Simulation summary

At the PBEsol level, Cu₃Y₂AlO₆ [C2/m] (remark: doubtful: the cell and its end members may not have kept one structure) shows an E_mix (ref. CuAlO₂ and CuYO₂, both R-3m) of 66.05 meV atom⁻¹.